DFT results

(10-11)-oriented rhombohedral RhPd surface (R-3m), film thickness 9.3 Å / GGA-PBEsol / E_vac − EF: 5.12 eV
(010)-oriented Pt2Mo-type VNi2 surface, film thickness 3.6 Å / GGA-PBE / E_vac − EF: 4.66 eV
(11-20)-oriented rhombohedral PbCdTe2 surface (R-3m), film thickness 11.2 Å / GGA-PBEsol / E_vac − EF: 4.55 eV
Ti (titanium), film with its surfaces parallel to the (0001) planes, approx. thickness 12 Å, Ta instead of the outermost Ti / r²SCAN / E_vac − EF: 5.04 eV
Rb2PdTe2 (Immm), (100) surface, 8.0 Å film / LDA / E_vac − EF: 3.12 eV
(100)-oriented orthorhombic TiTaRu2 surface (Pmma), film thickness 8.9 Å / GGA-PBE / E_vac − EF: 4.55 eV
(11-20)-oriented hexagonal SrLa surface (P-6m2), film thickness 11.6 Å / GGA-PBEsol / E_vac − EF: 2.59 eV
monoclinic BiInTe3 (C2/m), nanosheet, 1L / LDA / E_vac − EF: 5.64 eV
BaNi2As2 (C2/m), (001) surface, 7.8 Å film / GGA-PBEsol / E_vac − EF: 4.09 eV
Hf2PSe2Cl, nanosheet / GGA-PBEsol (remark: doubtful) / E_vac − EF: 5.11 eV
(100)-oriented tetragonal VRuN surface (I-4m2), film thickness 4.0 Å / GGA-PBE / E_vac − EF: 4.23 eV
(110)-oriented cubic MnFe surface (Pm-3m), film thickness 7.8 Å / LDA (remark: doubtful) / E_vac − EF: 4.99 eV
(11-20)-oriented hexagonal NiCu surface (P-6m2), film thickness 4.9 Å / LDA / E_vac − EF: 4.94 eV
(0001)-oriented hexagonal Mn3Sn surface (P6_3/mmc), film thickness 8.6 Å / optB86b-vdW / E_vac − EF: 4.61 eV
PdNiSi2 (Pmn21), (100) surface, 5.1 Å film / GGA-PBE / E_vac − EF: 4.51 eV
rhombohedral Ti2Cl3Br3 (R3), nanosheet, 1L / optB88-vdW (remark: doubtful) / E_vac − EF: 5.36 eV
(110)-oriented tetragonal RuFe2Ni surface (P4/mmm), film thickness 8.4 Å / GGA-PBE / E_vac − EF: 4.74 eV
BiSb3Te6, neutral Sb vacancy (VSb) (site 3 of 3) in a sheet, 20-site supercell / PBE+D3 (remark: doubtful) / E_vac − EF: 5.05 eV
Hf4TiN5 (I4/mmm), (110) surface, 6.7 Å film / r²SCAN / E_vac − EF: 2.14 eV
In3TeSeS (P3m1), (11-20) surface, 4.1 Å film / GGA-PBEsol / E_vac − EF: 4.67 eV
AuCd, film with its surfaces parallel to the (11-20) planes, thickness: approx. 8 Å / GGA-PBE / E_vac − EF: 4.32 eV
(110)-oriented orthorhombic Ti2GaAl surface (Pmmm), film thickness 4.6 Å / GGA-PBE / E_vac − EF: 4.30 eV
(110)-oriented L10 MgIn surface, film thickness 9.3 Å / GGA-PBEsol / E_vac − EF: 3.98 eV
Cu (copper), (111) facet, film thickness 10.5 Å / GGA-PBE / E_vac − EF: 4.83 eV; vs measured: work function = 4.94 eV (single crystal, (111) face, clean surface)
TiRe, film with its surfaces parallel to the (010) planes, ~9 Å thick ({110} of the parent cubic lattice), outermost Ti replaced by Nb / RPBE / E_vac − EF: 4.26 eV
Nb2C (diniobium carbide), film with its surfaces parallel to the (100) planes, approx. thickness 11 Å, W instead of the outermost Nb / r²SCAN / E_vac − EF: 4.11 eV
GeSc2Te4, In-for-Ge substitution (InGe) in a sheet, on 1 of 4 sublattice sites / LDA / E_vac − EF: 5.57 eV
(110)-oriented orthorhombic CoNiGeSi surface (Pmm2), film thickness 6.7 Å / r²SCAN / E_vac − EF: 4.75 eV
Mo (molybdenum), film with its surfaces parallel to the (110) planes, thickness: approx. 9 Å / GGA-PBEsol / E_vac − EF: 4.71 eV
(10-10)-oriented trigonal NiAgCu2 surface (P-3m1), film thickness 4.6 Å / LDA / E_vac − EF: 5.18 eV
LiTiO2, film with its surfaces parallel to the (001) planes, approx. thickness 8 Å, In instead of the outermost Ti / HSEsol (remark: doubtful: this k-mesh is coarse for a metal) / E_vac − EF: 3.75 eV
(100)-oriented tetragonal LaCu2Ge2 surface (I4/mmm), film thickness 6.3 Å / GGA-PBEsol / E_vac − EF: 4.00 eV